Computed values

orthorhombic Ni3PdCu in Cmcm was studied in r²SCAN, where its average volume per atom equals 11.7 A^3/atom.
Within HSE, trigonal Cs2NaMnH6 in P-3m1 is found to have an average volume per atom of 19.3 A^3/atom.